DFT results

HgPbZn3S3Te2 (space group Cm) (on the lattice of CdHgZn3S3Te2) was studied in r2SCANh, where its computed min. direct gap equals 1.732 eV.

Within DFT-HSE06, HgPbCl6 (space group R-3) (on the lattice of HgSnCl6) is found to have a computed min. direct gap of 1.728 eV.

CaV2O6 (space group C2/m) (+0.5% uniaxial strain along [001]) was studied in DFT-r2SCAN, where its computed min. direct gap equals 3.240 eV.

Within HSE03, KCuTe (space group P6_3/mmc) is found to have a computed min. direct gap of 1.473 eV.